Simulation summary

## MoNO5 (C2/c, #15), pressure: 4 GPa
PBEsol+DMFT results
calculated band gap: 0.00 eV

## GeCSn6 (Cmm2, #35)
GFN1-xTB (tight binding) results
lowest optical phonon at the zone centre (negative if imaginary): -358.4 cm⁻¹